We ran PBE+D4 on ordered Mg₀.₅Hg₀.₅Al₂O₄ (F4̄3m) and found that its hole mass (harmonic mean over directions) is 0.895 m_e.
When InGaO₃ (R3c) is calculated with DFT (PBEsol), the lattice constant a is 5.267 Å, the lattice constant c is 13.81 Å, the density is 6.982 g/cm³, the mean distance to the nearest neighbour is 1.980 Å, the shortest distance from In to its first shell of neighbours is 2.117 Å and the longest distance from In to its first shell of neighbours is 2.252 Å.
When ordered AlAs₀.₅Sb₀.₅ (P3m1) is calculated with MACE-MPA-0 (machine-learned potential), the volume is 26.4 Å³/atom.
When LiNbO2 (P63/mmc) (-1% biaxial strain in the (0001) plane) is calculated with DFT (PBE), the strain normal to the (0001) plane is 0.322 %.
We ran BLYP on TiMo (C2/m) (+2.25% strain along the [001] axis, no transverse cell relaxation) and found that its density of states within about 0.2 eV of the Fermi level is 1.338 states/eV per atom.
We ran DFT (PBEsol) on FePdNi₂ (Pmm2) (+1.5% shear deformation between [010] and [100]) and found that its net magnetic moment is 1.15 μB/atom.
We ran GFN1-xTB (tight binding) on SnSiGe2 (Cm) (+2% biaxial strain in the (001) plane, other dimensions held) and found that its energy relative to the unstrained cell is 9.675 meV/atom and its mean in-plane stress, positive in tension is 2.938 GPa.
We ran PET-OMat-S (machine-learned potential) on HfTa₃C₄ (Pm3̄m) and found that its longitudinal speed of sound in a polycrystal is 6.216 km/s, its transverse speed of sound in a polycrystal is 3.649 km/s and its elastic Debye temperature is 533.5 K.